Ga4SiO8 (C2/m), (001) surface, 22.6 Å film by HISS -> electron affinity 4.54 eV
Rb4NiO4 (C2/m), (010) surface, 12.7 Å film by HSE06 (remark: doubtful: this k-mesh is coarse for a metal) -> electron affinity 3.59 eV
MgCN2 (R-3m), (11-20) surface, 8.2 Å film by MGGAC -> electron affinity 1.29 eV
KNaGe2As2 (P3m1), (11-20) surface, film 3.8 angstroms in thickness by PBEsol -> electron affinity 2.39 eV
BaZrN2, thin (100)-oriented layer, t ≈ 10 Å, outermost Ba atoms replaced with Sr by HSE06 -> electron affinity 1.40 eV
ZrSHBr (R3m), two-dimensional structure, 1L by r2SCAN+D3(BJ)-ATM (remark: doubtful) -> electron affinity 4.57 eV
Sn2Se3 (R-3c), (0001) surface, 6.5 Å film by HSEsol (remark: doubtful: this k-mesh is coarse for a metal) -> electron affinity 4.33 eV
Cd3HgS2Se2 (R3m), (11-20) surface, film 10.5 angstroms in thickness by PBEsol -> electron affinity 4.63 eV
SnGe3 (C2), (100) surface, 4.2 Å thick hydrogen-passivated film by PBEsol -> electron affinity 3.27 eV
CdO (cadmium(II) oxide) (P63/mmc), (10-11) surface, film 8.2 angstroms in thickness by LDA -> electron affinity 5.81 eV
AcZnPO (P4/nmm), (100) surface, 18.3 Å film by HSE06 -> electron affinity 2.39 eV
Sn2HfSiO6 (R3), two-dimensional structure, 3-layer stack by HSE06 (remark: doubtful) -> electron affinity 2.06 eV
NaHS (sodium bisulfide) (R3m), (11-20) surface, film 15.5 angstroms in thickness by r2SCAN+D4 -> electron affinity 1.77 eV
SrZn2P2 (P-3m1), (11-20) surface, film 4.0 angstroms in thickness by HLE16 -> electron affinity 2.73 eV
ZrSnS4, neutral Zr vacancy (V_Zr) in a sheet, calculated in a cell of 36 atoms by LDA (remark: doubtful) -> electron affinity 5.37 eV
Mg2BN2Br, thin (010)-oriented layer, t ≈ 10 Å, outermost B atoms replaced with Ga by HISS -> electron affinity 2.52 eV
Ca2LaSbO6 (P21/c), (001) surface, 12.3 Å film by r2SCAN+D4 (remark: doubtful: the cells may differ in a second way, such as a distortion that only some of them made, so their differences needn't come from the stated change) -> electron affinity 1.20 eV
KBiO2 (C2/c), (100) surface, film 15.9 angstroms in thickness by LDA -> electron affinity 3.59 eV
BaSrSeTe (R3m), (11-20) surface, film 9.3 angstroms in thickness by WC -> electron affinity 2.35 eV
MgZn2SSe2 (P3m1), (11-20) surface, film 8.0 angstroms in thickness by PBEsol -> electron affinity 3.66 eV
In2Si2TeS5, two-dimensional structure by HSE06 (remark: doubtful) -> electron affinity 4.17 eV
Cs2PbCl2Br2 (I4/mmm), (100) surface, film 8.4 angstroms in thickness by HISS+SOC -> electron affinity 2.96 eV
Pt4S3Se5, two-dimensional structure by r2SCAN+D3(BJ)-ATM (remark: doubtful) -> electron affinity 4.40 eV
SrCF (C2/m), (010) surface, 4.1 Å film by HSE06 -> electron affinity 1.12 eV